DFT results

| compound | space group | theory | width of the fully spin-polarized energy window below the VBM [eV] | CBM offset between the two spin channels [eV] |
|---|---|---|---|---|
| monoclinic Rb3VF6 | C2/m, monoclinic | r²SCAN+U | 3.53 | 1.25 |
| monoclinic Na2ZnMn2O6 | C2/m, monoclinic | r²SCAN+U | 0.19 | 0.93 |